Computed values

With DFT-r2SCAN, we obtain for migration of the Ar interstitial in RuO2 (space group No. 136) (at the highest saddle for diffusion in three dimensions, Ar next to 4 Ru and 6 O, host O displaced off the lattice sites) (remark: run without spin, though r2SCAN would give the crystal moments) a minimum Ar-Ru distance of 2.20 Å, a minimum Ar-O distance of 2.25 Å, an Ar–vacancy distance (vacancy on the nearest ideal O site) of 1.55 Å and an Ar hop length of 1.41 Å.